Within ωB97M-V//r2SCAN+rVV10, the reaction GaCl3(g) + H* → GaCl2* + HCl(g) (exchange with a surface group; the molecule's Cl atom bonds to the surface group's H atom, and the rest of the molecule stays on the surface) at a surface N adatom on N-adatom 2×2 surface of GaN(0001), covered with H (in-plane supercell area 1.05 nm²) (remark: not checked against measurements) is found to have a binding energy before reaction (negative if bound) of -3.49 eV, an overall reaction energy, from separated reactants to separated products of 0.37 eV, an energy change from separated reactants to products still adsorbed on the surface of -0.06 eV and a desorption energy E_des (gaseous product) of 0.43 eV.
Within HSE06-D3(BJ)//r2SCAN+rVV10 with a CCSD(T) cluster correction, the etch step (*O)SiF3 + CF4(g) → *OCF3 + SiF4(g) (CF4 breaking the last Si-O back bond; once the site has reacted with 2 HF) on fluorine-covered α-cristobalite SiO2(101) at 4.9 F atoms/nm² (A_cell = 1.63 nm²) (remark: not checked against measurements) is found to have a binding energy of the reactant to the surface (negative if bound) of -0.10 eV, an energy of the separated products relative to the separated reactants of 0.01 eV, a relative energy of the adsorbed product state (separated reactants = 0) of -0.19 eV and a desorption energy E_des of the volatile product of 0.20 eV.
Within ωB97M-V//r2SCAN+rVV10, the reaction MoO2Cl2 → MoO2Cl* + Cl* (dissociative adsorption) on bare monoclinic HfO2(-111) (1.31 nm² cell) (remark: not checked against measurements) is found to have a binding energy before reaction (negative if bound) of -3.10 eV, a reaction energy from separated reactants to product of -3.01 eV and a reaction energy ΔE, separated reactants → product, at the most favorable site found of -3.19 eV.
Within ωB97M-V//r2SCAN+rVV10, the etch step (*Ge)(*GeCl)(*Si)SiCl + Cl2(g) → (*GeCl)(*Si)SiCl2 + *GeCl (Cl2 breaking the Si-Ge back bond) on Si0.5Ge0.5(100)-(2×1), with one Cl on each dimer atom (1.22 nm² slab cell) (remark: not checked against measurements; one random arrangement of the alloy) is found to have an initial-state adsorption energy E_ads (negative values indicate binding) of -0.19 eV and a reaction energy relative to the separated reactants of -1.65 eV.
The reaction Ge2H6(g) + Cl* → GeH3* + GeH3Cl(g) (exchange with a surface group; the two bonds swap partners) at a surface Si atom on (110) face of silicon capped with chlorine atoms (in-plane supercell area 1.25 nm²) was studied in ωB97M-V//r2SCAN+rVV10 (remark: not checked against measurements; includes the strain of a crowded layer), where its binding energy before reaction (negative if bound) equals -0.31 eV and its overall reaction energy, from separated reactants to separated products equals 0.08 eV.
Within r2SCAN+rVV10, the reaction Ge2H6(g) → Ge2H5* + H* (dissociative adsorption) at neighbouring atoms of two dimers in one row (bare Ge and bare Ge) on 2×1 reconstruction of the clean Ge(001) surface (in-plane supercell area 2.56 nm²) (remark: not checked against measurements) is found to have a binding energy before reaction (negative if bound) of -0.61 eV and a reaction energy from separated reactants to product of -1.71 eV.
Within HSE06-D3(BJ)//r2SCAN+rVV10, the reaction SiH3CH3(g) → SiH2CH3* + H* (dissociative adsorption) at the two atoms of one dimer (bare Si and bare Si) on clean Si0.25Ge0.75(001)-(2×1) strained to Si (−3.0%) (in-plane supercell area 2.36 nm²) (remark: not checked against measurements; one random arrangement of the alloy) is found to have a binding energy before reaction (negative if bound) of -0.63 eV and a reaction energy from separated reactants to product of -2.33 eV.
Within r2SCAN+rVV10, the reaction SiH2Cl2(g) → SiHCl2* + H* (dissociative adsorption) at two neighbouring atoms of a step's edge (bare C and bare C) on otherwise H-covered 4H-SiC(0001) with bilayer steps (2.62 nm² cell) (remark: not checked against measurements) is found to have a binding energy before reaction (negative if bound) of -0.29 eV and a reaction energy from separated reactants to product of -3.61 eV.